Simulation summary

compound, symmetry, case, method, theoretical lowest direct band-gap energy E_dir [eV]
KTiS2, R3m, "(11-20) surface, 7.1 Å film", HSE06 hybrid DFT, 1.044